{"compound": "a-InGaZnO4 cooled at a rate of 3 × 10¹² K/s", "system": "Zn atom (bonded to 4 O; 2.07 Å from the defect) at an O vacancy (charge +2; the missing O was bonded to 1 In, 1 Ga and 2 Zn; nearest metals Zn at 2.1 Å, Zn at 2.3 Å, In at 2.5 Å, Zn at 3.0 Å and Ga at 3.1 Å)", "method": "HSE06 on r2SCAN geometries", "remark": "such values missed their lab check; a learned potential made the glass; includes a lasting rearrangement of the glass", "nuclear quadrupole coupling constant C_Q of ⁶⁷Zn [MHz]": 35.4}
{"compound": "amorphous In-Ga-Zn oxide (In:Ga:Zn = 1:1:2)", "system": "Zn atom (bonded to 4 O; 2.30 Å from the defect) at interstitial H (charge -1; as a hydroxyl; nearest metals Zn at 2.3 Å, Zn at 2.3 Å, Ga at 2.5 Å, Ga at 2.8 Å and In at 3.0 Å)", "method": "HSE06 on r2SCAN geometries", "remark": "such values missed their lab check; a learned potential made the glass; metals trap two of the electrons, and in HSE06 such forms are almost never as stable as charge +1", "nuclear quadrupole coupling constant C_Q of ⁶⁷Zn [MHz]": 18.5}